Simulation summary

Task: estimate the DFT (LDA) result for Cd2Zn2S2SeTe (space group Amm2, No. 38).
Answer: volume 24.3 Å³/atom